When GdCCl (C2/m) is calculated with r²SCAN+rVV10, the ħω_p is 2.51 eV, the root-mean-square Fermi velocity is 4.35 ×10⁵ m/s, the ρλ is 36.1 ×10⁻¹⁶ Ω m², the smallest principal plasma frequency is 0.34 eV, the largest intraband plasma frequency is 3.09 eV and the resistivity scaling figure of merit ρλ for the best axis is 23.7 ×10⁻¹⁶ Ω m².
When Mg4Au3Ga (P4/mmm) is calculated with r2SCAN, the ħω_p is 8.26 eV, the root-mean-square Fermi velocity is 12.9 ×10⁵ m/s, the ρλ is 9.61 ×10⁻¹⁶ Ω m², the smallest principal plasma frequency is 7.97 eV, the largest intraband plasma frequency is 8.40 eV and the resistivity scaling figure of merit ρλ for the best axis is 9.28 ×10⁻¹⁶ Ω m².
We ran r2SCAN on Ni5RuGa6 (Cmmm) and found that its ħω_p is 4.78 eV, its root-mean-square Fermi velocity is 5.04 ×10⁵ m/s, its ρλ is 11.7 ×10⁻¹⁶ Ω m², its smallest principal plasma frequency is 4.37 eV, its largest intraband plasma frequency is 5.46 eV and its resistivity scaling figure of merit ρλ for the best axis is 9.55 ×10⁻¹⁶ Ω m².
We ran r2SCAN on Ti5PtSb2 (I4/mcm) and found that its ħω_p is 2.20 eV, its root-mean-square Fermi velocity is 2.12 ×10⁵ m/s, its ρλ is 23.3 ×10⁻¹⁶ Ω m², its smallest principal plasma frequency is 1.78 eV, its largest intraband plasma frequency is 2.87 eV and its resistivity scaling figure of merit ρλ for the best axis is 14.7 ×10⁻¹⁶ Ω m².
When YInGaSn (Pmmm) is calculated with r2SCAN, the ħω_p is 6.38 eV, the root-mean-square Fermi velocity is 9.79 ×10⁵ m/s, the ρλ is 12.8 ×10⁻¹⁶ Ω m², the smallest principal plasma frequency is 5.81 eV, the largest intraband plasma frequency is 6.98 eV and the resistivity scaling figure of merit ρλ for the best axis is 10.8 ×10⁻¹⁶ Ω m².
We ran r2SCAN on SrCuP2 (Fmm2) and found that its ħω_p is 3.07 eV, its root-mean-square Fermi velocity is 3.78 ×10⁵ m/s, its ρλ is 22.0 ×10⁻¹⁶ Ω m², its smallest principal plasma frequency is 0.88 eV, its largest intraband plasma frequency is 3.77 eV and its resistivity scaling figure of merit ρλ for the best axis is 15.5 ×10⁻¹⁶ Ω m².
We ran r2SCAN on Zr3RhIr2Zn3 (P-62m) and found that its ħω_p is 3.43 eV, its root-mean-square Fermi velocity is 3.00 ×10⁵ m/s, its ρλ is 13.5 ×10⁻¹⁶ Ω m², its smallest principal plasma frequency is 3.21 eV, its largest intraband plasma frequency is 3.54 eV and its resistivity scaling figure of merit ρλ for the best axis is 12.3 ×10⁻¹⁶ Ω m².
When Y2ScRu (Pnma) is calculated with r2SCAN, the ħω_p is 1.71 eV, the root-mean-square Fermi velocity is 2.27 ×10⁵ m/s, the ρλ is 41.3 ×10⁻¹⁶ Ω m², the smallest principal plasma frequency is 1.66 eV, the largest intraband plasma frequency is 1.75 eV and the resistivity scaling figure of merit ρλ for the best axis is 40.1 ×10⁻¹⁶ Ω m².
We ran r2SCAN on Sr11Ca (P4/mmm) and found that its ħω_p is 2.95 eV, its root-mean-square Fermi velocity is 5.27 ×10⁵ m/s, its ρλ is 31.1 ×10⁻¹⁶ Ω m², its smallest principal plasma frequency is 2.76 eV, its largest intraband plasma frequency is 3.04 eV and its resistivity scaling figure of merit ρλ for the best axis is 29.3 ×10⁻¹⁶ Ω m².
We ran r²SCAN+rVV10 on Ba2Ag4Bi3Sb (P-4m2) and found that its ħω_p is 3.97 eV, its root-mean-square Fermi velocity is 7.04 ×10⁵ m/s, its ρλ is 23.9 ×10⁻¹⁶ Ω m², its smallest principal plasma frequency is 1.85 eV, its largest intraband plasma frequency is 4.68 eV and its resistivity scaling figure of merit ρλ for the best axis is 17.6 ×10⁻¹⁶ Ω m².
We ran r2SCAN on MgZnGa (Amm2) and found that its ħω_p is 6.65 eV, its root-mean-square Fermi velocity is 9.60 ×10⁵ m/s, its ρλ is 11.4 ×10⁻¹⁶ Ω m², its smallest principal plasma frequency is 6.23 eV, its largest intraband plasma frequency is 7.34 eV and its resistivity scaling figure of merit ρλ for the best axis is 9.85 ×10⁻¹⁶ Ω m².
When BaSrGa2Al2 (P4mm) is calculated with r2SCAN, the ħω_p is 2.49 eV, the root-mean-square Fermi velocity is 6.25 ×10⁵ m/s, the ρλ is 53.7 ×10⁻¹⁶ Ω m², the smallest principal plasma frequency is 0.91 eV, the largest intraband plasma frequency is 2.99 eV and the resistivity scaling figure of merit ρλ for the best axis is 38.6 ×10⁻¹⁶ Ω m².
When Mn4Rh5Zn (P4/mmm) is calculated with r2SCAN, the ħω_p is 4.06 eV, the root-mean-square Fermi velocity is 3.58 ×10⁵ m/s, the ρλ is 12.7 ×10⁻¹⁶ Ω m², the smallest principal plasma frequency is 1.47 eV, the largest intraband plasma frequency is 4.86 eV and the resistivity scaling figure of merit ρλ for the best axis is 8.87 ×10⁻¹⁶ Ω m².
We ran r2SCAN on Ca4Ag3Au2 (P-3m1) and found that its ħω_p is 4.19 eV, its root-mean-square Fermi velocity is 6.09 ×10⁵ m/s, its ρλ is 18.1 ×10⁻¹⁶ Ω m², its smallest principal plasma frequency is 3.72 eV, its largest intraband plasma frequency is 4.40 eV and its resistivity scaling figure of merit ρλ for the best axis is 16.8 ×10⁻¹⁶ Ω m².
When Ba2Au4GeSi3 (P-4m2) is calculated with r2SCAN, the ħω_p is 4.80 eV, the root-mean-square Fermi velocity is 6.77 ×10⁵ m/s, the ρλ is 15.1 ×10⁻¹⁶ Ω m², the smallest principal plasma frequency is 3.32 eV, the largest intraband plasma frequency is 5.39 eV and the resistivity scaling figure of merit ρλ for the best axis is 11.8 ×10⁻¹⁶ Ω m².
When CeGeOSe2 (P21/m) is calculated with r2SCAN, the ħω_p is 2.14 eV, the root-mean-square Fermi velocity is 2.12 ×10⁵ m/s, the ρλ is 33.0 ×10⁻¹⁶ Ω m², the smallest principal plasma frequency is 0.99 eV, the largest intraband plasma frequency is 2.61 eV and the resistivity scaling figure of merit ρλ for the best axis is 25.7 ×10⁻¹⁶ Ω m².